DFT results

Within DFT-r2SCAN, a (100)-oriented surface of Sc4Mg3Ni in P4/mmm (top layer Mg3Ni, then 4 Sc and, on the other side, top layer 4 Sc, then Mg3Ni) is found to have an average surface energy of 1.42 J/m^2 and an average tensile surface stress (τ11 + τ22)/2 of 1.0 N/m.

Within DFT-r2SCAN, a (101)-oriented surface of PaC2 in I4/mmm (top layer Pa, then C and, on the other side, top layer C, then C) is found to have an average surface energy of 2.59 J/m^2 and an average tensile surface stress (τ11 + τ22)/2 of -1.9 N/m.

The (001) surface of Eu2Os3B5 in C2 (ending in Eu over B and, on the other side, ending in B over Os) was studied in DFT-r2SCAN, where its average surface energy equals 1.94 J/m^2 and its average tensile surface stress (τ11 + τ22)/2 equals 1.6 N/m.

A (001)-oriented surface of MnSnSb in Fmmm (top layer 2 Sn, then Sb and, on the other side, top layer Sb, then 2 Mn) was studied in DFT-r2SCAN, where its average surface energy equals 0.49 J/m^2 and its average tensile surface stress (τ11 + τ22)/2 equals 1.4 N/m.

Within DFT-r2SCAN, the (110) surface of PdGa5 in I4/mcm (ending in Ga over PdGa and, on the other side, ending in 2 Ga over Ga) is found to have an average surface energy of 0.70 J/m^2 and an average tensile surface stress (τ11 + τ22)/2 of 1.6 N/m.

The (011) surface of Y2RuIrGa in Imm2 (ending in half a plane of Ga over Ir and, on the other side, ending in half a plane of Ga over Ru) was studied in DFT-r2SCAN, where its average surface energy equals 1.51 J/m^2 and its average tensile surface stress (τ11 + τ22)/2 equals 0.7 N/m.

A (021)-oriented surface of Li4Si2H in Cmmm (top layer Li, then Li and Si and, on the other side, top layer Li, then Si) was studied in DFT-r2SCAN, where its average surface energy equals 0.75 J/m^2 and its average tensile surface stress (τ11 + τ22)/2 equals 0.1 N/m.

Within DFT-r2SCAN, a (001)-oriented surface of LaZn2GaAl in Imm2 (top layer La, then Ga and, on the other side, top layer Zn, then ZnAl) is found to have an average surface energy of 1.37 J/m^2 and an average tensile surface stress (τ11 + τ22)/2 of 0.2 N/m.

A (011)-oriented surface of Sc3AsSe2 in Immm (top layer Se, then Sc and Se and, on the other side, top layer Sc, then As) was studied in DFT-r2SCAN, where its average surface energy equals 1.01 J/m^2 and its average tensile surface stress (τ11 + τ22)/2 equals 1.2 N/m.

A (0001)-oriented surface of Y8CuAl3 in P63mc (top layer Y, then 3 Y and, on the other side, top layer Y, then Cu) was studied in DFT-r2SCAN, where its average surface energy equals 1.20 J/m^2 and its average tensile surface stress (τ11 + τ22)/2 equals 1.0 N/m.

Within r²SCAN+rVV10, the (110) surface of SnGe3Te4 in Pmn21 (ending in Te over Ge) is found to have an average surface energy of 0.35 J/m^2 and an average tensile surface stress (τ11 + τ22)/2 of 0.0 N/m.

A (001)-oriented surface of NbRu in P4/mmm (top layer Nb, then Ru and, on the other side, top layer Ru, then Nb) was studied in DFT-r2SCAN, where its average surface energy equals 2.52 J/m^2 and its average tensile surface stress (τ11 + τ22)/2 equals 2.6 N/m.

Within DFT-r2SCAN, the (10-10) surface of ZrAuGa in P-6m2 (ending in half a plane of Au over Ga and, on the other side, ending in half a plane of Au over Zr) is found to have an average surface energy of 1.89 J/m^2 and an average tensile surface stress (τ11 + τ22)/2 of 2.4 N/m.

Within r²SCAN+U, a (112)-oriented surface of orthorhombic FeGaO3 (top layer a half layer of O, then O, Ga, Ga, 2 O (out of 3 O) and FeO and, on the other side, top layer O (out of 3 O), then GaO, a half layer of O and Fe2O4) is found to have an average surface energy of 1.37 J/m^2 and an average tensile surface stress (τ11 + τ22)/2 of 0.9 N/m.

A (110)-oriented surface of Zr3Zn3N in Fd-3m (top layer Zr2Zn3N, then Zn and, on the other side, top layer Zn, then 2 Zr) was studied in DFT-r2SCAN, where its average surface energy equals 1.93 J/m^2 and its average tensile surface stress (τ11 + τ22)/2 equals 1.7 N/m.

A (010)-oriented surface of LaMo6Se4S4 in P1 (top layer a half layer of La, then S and, on the other side, top layer a half layer of La, then Se) was studied in DFT-r2SCAN, where its average surface energy equals 0.66 J/m^2 and its average tensile surface stress (τ11 + τ22)/2 equals -1.2 N/m.

Within DFT-r2SCAN, a (01-11)-oriented surface of Ba5V5O14 in P-3m1 (top layer Ba, then O and, on the other side, top layer Ba, then Ba and O) is found to have an average surface energy of 0.90 J/m^2 and an average tensile surface stress (τ11 + τ22)/2 of 0.7 N/m.

Within DFT-r2SCAN, a (11-21)-oriented surface of Zr3RhPd2Al3 in P-62m (top layer 2 Pd, then 2 Zr and, on the other side, top layer RhAl, then Zr) is found to have an average surface energy of 1.74 J/m^2 and an average tensile surface stress (τ11 + τ22)/2 of 1.8 N/m.

A (100)-oriented surface of SiO2 in I-43m (top layer a half layer of O, then O and, on the other side, top layer a half layer of O, then Si) was studied in DFT-r2SCAN, where its average surface energy equals 1.82 J/m^2, its energy of occupied surface states above the valence band maximum equals 2.72 eV, its unoccupied surface-state position below the conduction band edge equals 1.91 eV and its average tensile surface stress (τ11 + τ22)/2 equals 0.8 N/m. In the lab, SiO2 (amorphous) shows a mean surface energy of 0.27 J/m² (surface enthalpy).

Within DFT-r2SCAN, a (20-1)-oriented surface of wilkmanite (Ni3Se4) in C2/m (top layer a half layer of Ni, then Se) is found to have an average surface energy of 0.53 J/m^2 and an average tensile surface stress (τ11 + τ22)/2 of 1.5 N/m.

Within DFT-r2SCAN, a (001)-oriented surface of Sr2NiPt3Al4 in P-4m2 (top layer Al, then NiPt and, on the other side, top layer Sr, then Pt) is found to have an average surface energy of 1.12 J/m^2 and an average tensile surface stress (τ11 + τ22)/2 of 1.7 N/m.

The (010) surface of orthorhombic OsB2 in Pmmn (ending in B over B and, on the other side, ending in Os over B) was studied in DFT-r2SCAN, where its average surface energy equals 3.55 J/m^2 and its average tensile surface stress (τ11 + τ22)/2 equals 2.3 N/m.

A (101)-oriented surface of Sr2Bi2Ti2OF2 in I4/mmm (top layer F, then Sr and Sr and, on the other side, top layer TiO, then Bi) was studied in DFT-r2SCAN, where its average surface energy equals 0.83 J/m^2 and its average tensile surface stress (τ11 + τ22)/2 equals 0.8 N/m.

The (110) surface of SrAu4Cd2 in I4/mmm (ending in SrAu2 over Au and, on the other side, ending in Au over 2 Cd) was studied in DFT-r2SCAN, where its average surface energy equals 0.76 J/m^2 and its average tensile surface stress (τ11 + τ22)/2 equals 1.5 N/m.